Simulation summary

cubic yttrium oxide (space group Ia-3), Ba incorporated on the Y sublattice (Ba_Y), at the 8a Wyckoff position with 6 O nearest neighbours, average distance 2.28 Å | DFT (r2SCAN) | Bader charge on Ba for defect charge state q = -1 1.50 e